First-principles data

Formula & System & Method & Remark & ¹⁷O quadrupolar coupling constant C_Q [MHz] \\
\hline
amorphous oxide of Ga and Zn in the atomic ratio 1:5 & O atom (bonded to 2 Ga and 1 Zn; 2.86 Å from the defect) at an O vacancy (charge +2; the missing O was bonded to 1 Ga and 3 Zn; nearest metals Zn at 2.2 Å, Zn at 2.4 Å, Zn at 2.8 Å, Ga at 2.9 Å and Ga at 3.1 Å) & HSE06 on r2SCAN geometries & such values missed their lab check; a learned potential made the glass; includes a lasting rearrangement of the glass; the sign means little, as η is near 1 & 5.19 \\